Calculated properties

a free-standing (110) film of 8 cation layers cut from polar orthorhombic (Pca21) ZrO2 (polar axis c, with 3 NH3 taken up on each face per 37 Å² cell) was studied in r2SCAN+rVV10 (remark: not checked against measurements), where its surface energy per unit area (mean of both faces, relative to the crystal and free NH3 at 0 K) equals 0.32 J m-2, its energy above the monoclinic bulk (space group P21/c), with NH3 referenced to the free molecule at 0 K equals 127.3 meV per cation, its energy of the parent bulk crystal relative to the bulk monoclinic (P21/c) phase equals 34.8 meV per cation and its ΔE per adsorbed NH3 with respect to the clean film (negative when adsorption is favored) equals -1.211 eV.

Mo(N(CH3)2)4 adsorbed on Mo(321) was studied in optB88-vdW//rev-vdW-DF2 (remark: the same calculation in rev-vdW-DF2 missed its lab check; some starts fell apart, so it may be short-lived), where its adsorption energy, with more negative values meaning stronger binding equals -4.26 eV and its formation energy taking Mo(s), CH4(g), NH3(g) and H2(g) as the reference states equals 4.57 eV.

TiO2 anatase ((001) film clamped to the lattice of SrRuO3, space group P41212, the ideal anatase cell's axes a ≤ b, single domain at 0 K and fixed strain) was studied in DFT (LDA) (remark: the same calculation in r2SCAN+rVV10 missed its lab check), where its isotropic average of the static dielectric tensor equals 79.3, its static dielectric constant ε_s normal to the film plane equals 33.3, its static k-value in the a direction equals 102, its ε_b(0) equals 102 and its total (ionic + electronic) dielectric constant in the c direction equals 33.3.

Within r2SCAN+rVV10, the etch step (*O)SiF3 + HCl(g) + NH3(g) → *OH + NH3(g) + SiClF3(g) (HCl breaking the last Si-O back bond, with NH3 as the proton's relay; once the site has reacted with 1 HF) on α-quartz SiO2(0001) with a geminal silanol density of 9.7 nm⁻² (simulation box with 1.44 nm² in-plane area) is found to have a highest occupied level of the slab relative to the vacuum level before reaction of -8.18 eV, a pre-reaction lowest unoccupied energy level of the slab with respect to vacuum of -1.93 eV, a vacuum-referenced energy of the slab's highest occupied state after reaction and desorption of any volatile product of -8.13 eV and a lowest unoccupied energy level of the slab relative to vacuum after the reaction step and removal of any gaseous product of -1.89 eV.

Within optB88-vdW//rev-vdW-DF2, an adlayer of C2H5 on Al/Rh-terminated RhAl(110) (1.01 nm² cell) (remark: not checked against measurements) is found to have an E_form per adsorbate (mean, 1.0 nm⁻², reference states CH4(g), H2(g)) of 1.25 eV, an E_form per adsorbate (mean, 3.0 nm⁻², reference states CH4(g), H2(g)) of 1.22 eV, an E_form per adsorbate (mean, 4.0 nm⁻², reference states CH4(g), H2(g)) of 1.20 eV, an E_form per adsorbate (mean, 4.9 nm⁻², reference states CH4(g), H2(g)) of 1.23 eV, an E_form per adsorbate (mean, 5.9 nm⁻², reference states CH4(g), H2(g)) of 1.28 eV and an E_form per adsorbate (mean, 6.9 nm⁻², reference states CH4(g), H2(g)) of 1.48 eV.

the reaction OH* → H* + O* on Al/Ni-terminated NiAl(110) was studied in RPBE//rev-vdW-DF2 (remark: not checked against measurements), where its reaction energy relative to isolated adsorbed species, without coadsorbate interactions equals -0.27 eV.

Within LAK + Boltzmann transport with a constant mean free path, HgK (space group P-1) (r2SCAN-optimized geometry with lattice parameters a < b < c) (remark: the same calculation in r2SCAN missed its lab check; so anisotropic that a polycrystal's value can lie far from the mean) is found to have a 295 K Hall concentration (unsigned, from the mean Hall coefficient) of 2.34 ×10²² cm⁻³ and a Hall mobility per nanometre of carrier mean free path (T = 295 K) of 0.673 cm2/V·s.

An In atom (bonded to 5 O at 2.07 to 2.18 Å; 1.4 Å into the amorphous In2O3 from the interface) in a stack of a-HfO2-coated a-In2O3 was studied in HSE06 ΔSCF (remark: atoms' shifts narrowly missed their lab check; one small model of the interface), where its In 3d binding energy shift relative to the average inside the amorphous In2O3 equals -0.11 eV.

Randomly distributed Ti vacancies in TiSi2 (titanium disilicide) (space group Cmcm) (c = 3.0/100 per lattice site, or 9% relative to Ti sites only) was studied in LDA on PBEsol geometries, where its Fermi-level DOS per atom equals 0.27 states/(eV atom).

the Zr–N bond-breaking reaction of Zr(OH)3-NHZr(OH)3 (a cluster representing an oxidized zirconium nitride surface) with F⁻ in water (3 additional explicit water molecules, 1 M etchant, pathway in which the metal first binds the incoming group) was studied in ωB97M-V/C-PCM//B3LYP-D4 (remark: this method missed its lab check; includes the metal's uptake of water; the metal may hold too few waters; forms with a further bridge, which can be much lower, were left out), where its Gibbs free energy of the reactant complex relative to the separated reactants at 25 °C equals -176.5 kJ/mol, its G(TS1) − G(separated reactants) for Zr–F formation at 25 °C equals -175.3 kJ/mol, its G(intermediate) − G(separated reactants) at 25 °C (bond intact, new non-aqua ligand on the metal) equals -245.4 kJ/mol, its ΔG of TS2 vs. separated reactants (Zr–N cleavage, 25 °C) equals -178.6 kJ/mol and its ΔG(separated reactants → product complex) at 25 °C equals -266.9 kJ/mol.

the aqueous cleavage of the Si-O bond of Si(OSi(OH)3)(OH)2-OSi(OH)3 (a cluster model of SiO2) by HF with H3O⁺ (explicit solvation by 3 extra waters, 1 molar etchant in preassociated form, associative channel) was studied in ωB97M-V/SMD//B3LYP-D4 (remark: this method missed its lab check), where its gas-phase electronic energy component of the Gibbs free energy of activation at 25 °C equals -91.3 kJ/mol, its implicit solvation contribution to the free energy barrier at 25 °C equals 62.0 kJ/mol, its zero-point energy contribution to the Gibbs free energy of activation at 25 °C equals 20.0 kJ/mol, its thermal enthalpy term in the activation free energy at 25 °C equals -5.2 kJ/mol and its entropic barrier −TΔS‡ at 25 °C equals 68.8 kJ/mol.

Within r2SCAN+rVV10 on rescaled rev-vdW-DF2 geometries, Zn_Si in CoSi(100) (Co/Si-terminated, site depth 3.0 Å) (remark: the same calculation in rev-vdW-DF2 missed its lab check on pure metals; the slab may have a lower magnetic state) is found to have a segregation energy E_seg with respect to the same type of site at a depth of 4.4 Å (negative if this site is favoured) of 0.03 eV.

Within r2SCAN-D4/SMD//B3LYP-D4, the aqueous cleavage of the Si-O bond of SiH2(SiH3)-OH (a cluster model of silicon) by HF with H3O⁺ (explicit solvation by 3 extra waters, 1 molar etchant in preassociated form, associative channel) (remark: this method missed its lab check) is found to have a Gibbs free energy of the reactant complex relative to the separated reactants at 25 °C of 24.9 kJ/mol, a ΔG‡(TS1) relative to separated reactants (Si–F formation + 2 H transfers, 25 °C) of 44.5 kJ/mol, a G(adduct intermediate) − G(separated reactants) at 25 °C of 18.6 kJ/mol and a ΔG(separated reactants → product complex) at 25 °C of 7.5 kJ/mol.

Within LAK on r2SCAN geometries, a Ga atom (neighbours O at 1.83, 1.88, 2.03 and 2.03 Å; H at 1.72 Å; nearest metal Ga at 2.84 Å; 1.72 Å from the defect) at an O vacancy holding one H (charge 0; as H on metal; the missing O was bonded to 3 Ga; nearest metals Ga at 1.7 Å, Ga at 1.9 Å, Ga at 2.2 Å, Zn at 3.1 Å and Ga at 3.1 Å) in amorphous Ga-Zn oxide (Ga:Zn = 2:1) (remark: a learned potential made the glass; this form is never the stable one in HSE06) is found to have a s contribution to the local spin moment in the PAW sphere of 0.023 electrons, an on-site p spin magnetisation within the PAW radius of 0.037 electrons and a d-orbital spin population in the atom's PAW sphere of 0.008 electrons.

A substitutional carbon impurity at the germanium site (CGe) in cristobalite-like germanium diselenide (space group I-42d) was studied in DFT-HSE06 (remark: the carriers may be the host's own; the host's gap may be too narrow), where its (2−/0) thermodynamic transition level above the valence band edge equals 2.16 eV and its (2−/0) thermodynamic transition level below the conduction band edge equals 0.32 eV.

the reaction Ru(acac)* → Ru* + acac* on Ru(0001) (acac: acetylacetonate) was studied in rev-vdW-DF2 (remark: this method puts whole depositions too far uphill), where its reaction energy relative to isolated adsorbed species, without coadsorbate interactions equals -0.22 eV.